First-principles data

the rhombohedral BiY2Sb (0001) surface [#166] (top layer half a layer of Bi, then Y) was studied in r2SCAN+rVV10, where its tensile surface stress averaged over directions equals 0.2 N/m.
Within r2SCAN, the orthorhombic AlAuEr (101) surface [#62] (top layer ErAu, then Er) is found to have a tensile surface stress averaged over directions of 0.2 N/m.
the 2H β-CuSCN (11-20) surface (top layer CuSCN, then CuSCN) was studied in r2SCAN, where its tensile surface stress averaged over directions equals -0.3 N/m.
The (20-1) surface of La3Ni2In3 [C2/m] (ending in half a plane of La over In) was studied in r2SCAN, where its tensile surface stress averaged over directions equals 1.2 N/m.